According to DFT-HSE06, MgLa2Ga3 (P4/mmm) has a lowest optical phonon at the zone centre (negative if imaginary) of 59.55 cm⁻¹.